Computed values

Compound  Symmetry  Case  Method  Remark  Result
sinoite (disilicon dinitride oxide)  -  Cr_Si, overall spin moment 1 μB when the defect charge is +1, 2 μB when it is 0  DD-r2SCAN  such values missed their lab check  vertical optical emission energy, conduction band to defect, charge +1 before capture 6.07 eV; vertical optical ionization energy, electron to the conduction band, initial charge state 0 7.74 eV; vertical PL energy, valence band hole captured by the defect at q = 0 0.30 eV; vertical excitation energy from the VBM to the defect level, initial charge state +1 1.97 eV
monoclinic ZrO2  P21/c  C on O's site next to Y on Zr's site, in its lowest form at each charge  HSE  not checked against measurements  (2+/0) charge transition level above the VBM 3.21 eV; pressure coefficient of ε(+2/0) − EV 14 meV/GPa; rate of change with pressure of EC − ET for the (+2/0) level -18 meV/GPa
an Al vacancy near the interface of Al2O3 on Al0.25Ga0.75N(0001)  -  3.4 Å into the Al0.25Ga0.75N from interface 1, the Ga face, (0001), of Al0.25Ga0.75N against Al2O3, at a site bonded to 4 N  TASK  one site in one model; the same calculation in HSE06 missed its lab check  Fermi level position above the Al0.25Ga0.75N VBM where the stable charge state changes between 0 and -1 0.86 eV; Fermi level position above the Al0.25Ga0.75N VBM where the stable charge state changes between -1 and -2 1.34 eV; Fermi level position above the Al0.25Ga0.75N VBM where the stable charge state changes between -2 and -3 2.00 eV
Ga-Zn-O in the amorphous phase (Ga:Zn at. ratio 5:1)  -  O atom (bonded to 2 Ga and 1 Zn; 3.21 Å from the defect) at an O vacancy holding two H (charge 0; as two H on metals; the missing O was bonded to 3 Ga; nearest metals Ga at 1.9 Å, Ga at 2.1 Å, Ga at 2.6 Å, Ga at 3.0 Å and Ga at 3.4 Å)  r²SCAN  such values missed their lab check; a learned potential made the glass  ¹⁷O C_Q 5.31 MHz; asymmetry ηQ of the quadrupole coupling tensor 0.47
MgSe2Zn  P-4m2  W_i, ordered alloy, at the chemical-potential limit that minimizes the defect formation energy, μ_W = 0 eV referenced to the element  r2SCAN+rVV10 with HSE06 band edges  a lower state may be missing; the defect may not keep this charge in a larger cell; not checked against measurements  formation energy at the VBM for charge state -2 13.00 eV
clean RuAl(110) surface  -  ordered monolayer of the amine C10H6F17N (R-NH2 → RNH2*, R = 1H,1H,2H,2H-perfluorodecyl), 2.66 molecules/nm², 1 per cell  BEEF-vdW on rev-vdW-DF2 geometries  not checked against measurements; r2SCAN+rVV10's magnetism here may be an artefact  energy of reaction per attached molecule starting from the unfunctionalised substrate and the gas (negative if downhill) -1.59 eV; substrate workfunction (WF) before SAM deposition 4.91 eV
amorphous InGaZnO4  -  O atom (bonded to 1 In and 3 Zn; 3.87 Å from the defect) at an O vacancy (charge +2; the missing O was bonded to 3 In; nearest metals In at 2.1 Å, In at 2.2 Å, In at 2.4 Å, Ga at 3.2 Å and In at 3.3 Å)  LAK on r2SCAN geometries  such values missed their lab check; a learned potential made the glass  ¹⁷O C_Q -2.40 MHz
Si on Hf's site near the interface of orthorhombic Hf0.5Zr0.5O2(100) on amorphous SiO2  -  6.3 Å into the orthorhombic Hf0.5Zr0.5O2 from interface 1, at a site bonded to 7 O  HISS  one site in one model; the same calculation in HSE06 missed its lab check  effective correlation energy U for defect charge q = 0 4.34 eV; effective correlation energy U for defect charge q = -1 -0.05 eV
α-Al2O3  R-3c  Mo on Al's site, charge 0, spin 3/2, about C3 symmetry, nucleus: Mo with 6 O at 2.03 to 2.08 Å, part of the defect and with the most spin  HSE  transition-metal guests' couplings missed their lab check; the orbital term is left out, and may be large  ⁹⁵Mo Fermi contact coupling 91.9 MHz; anisotropic ⁹⁵Mo hyperfine constant b (A∥ = a + 2b) -0.57 MHz
otherwise bare GaP(110)  -  reaction PHC(CH3)3* → PH* + H* + CH2C(CH3)2(g) (β-hydride elimination; the group's β H atom goes to a surface P atom that is bonded to its site) at two bonded surface atoms (Ga-PHC(CH3)3 and P-H), surface cell area 1.25 nm²  transition-state theory on rev-vdW-DF2//r2SCAN+rVV10  not checked against measurements  log10 of the rate coefficient for crossing the barrier, in s⁻¹, at 400 °C -5.7; log10 of the rate coefficient for crossing the barrier, in s⁻¹, at 550 °C -2.2; log10 of the rate coefficient for crossing the barrier, in s⁻¹, at 700 °C 0.2
SiO2 on polar-face GaN  -  O atom (bonded to 1 Si at 1.58 Å and 1 Ga at 1.85 Å with an angle of 115°; 2.6 Å from the defect's centre; 1.4 Å into the amorphous SiO2 from the interface at the N face (000-1) of GaN) at an O vacancy (charge 0; 1.7 Å into the amorphous SiO2 from the interface at the N face (000-1) of GaN) in a stack  r2SCAN ΔSCF on HSE06 geometries  atoms' shifts narrowly missed their lab check; one small model of the interface  O 1s binding energy shift with respect to the same atom without the defect -0.23 eV
reconstructed, initially unterminated m-HfO2(001) with 2 Cl substituting for each O (2.8 per nm²)  -  recoil ejection of Hf from the surface, kick along the outward normal to the Hf atom, which has 4 Hf-O and 2 Hf-Cl bonds to the surface and lies 3.39 Å below the highest atom, 1.06 nm² cell at 0 K, one trajectory after a recoil of 15.22 eV, the departing fragment being the kicked atoms with any ligands that hung on them, less any that have broken away  r2SCAN molecular dynamics  may be off, as the trajectory didn't conserve energy well  rise of the leaving fragment at t = 14.43 fs 0.57 Å; rise of the leaving fragment at t = 27.44 fs 1.01 Å; rise of the leaving fragment at t = 45.32 fs 1.50 Å; rise of the leaving fragment at t = 69.32 fs 2.04 Å; rise of the leaving fragment at t = 96.31 fs 2.52 Å; rise of the leaving fragment at t = 135.31 fs 3.02 Å
bixbyite indium oxide  -  Mo_In, In site with C2 point symmetry, q = +2, N_unpaired = 1, no scattering by free carriers, 1×10²⁰ defects per cm³  HSE06 (partly with r2SCAN force constants) + T-matrix and Boltzmann transport  the same calculation in r2SCAN missed its lab check on dopants that give free carriers; the defect's scattering is probably a little low; leaves out scattering by the defect's spin or reorientation  κph at 300 K for a 20 nm phonon-boundary scattering length 3.41 W/mK; κph at 300 K for a 100 nm phonon-boundary scattering length 5.49 W/mK; κph at 300 K for a 1000 nm phonon-boundary scattering length 9.11 W/mK
F occupying the oxygen site in amorphous 4:1:1 In-Ga-Zn oxide  -  -  HSE06 (relaxed in HSE06)  a learned potential made the glass; not checked against measurements; the sites that gave a value needn't be typical; some of the neutral vacancies are shallow in r2SCAN, and may ionise in a larger cell  standard deviation over sites of the Fermi level, counted upwards from the conduction band minimum, at which the ion takes two electrons and parts into a neutral O vacancy and a distant ion (charge +1) 0.10 eV
zinc-blende GeSi  -  Cu_i, ordered model, q = +1  r2SCAN + T-matrix  not checked against measurements; the real, disordered material conducts heat much less well; rough, as an atom is too loosely held to be harmonic  lowest-lying phonon scattering resonance frequency, phase-shift derived, sharp or broad 1.8 THz
gas-phase dissociative electron attachment e⁻ + ScH(NEtMe)2 → Sc(NEtMe)2 + H⁻  -  -  PBE0-D3(BJ)//ωB97X-D3(BJ)  not checked against measurements  thermodynamic threshold energy at 0 K 2.43 eV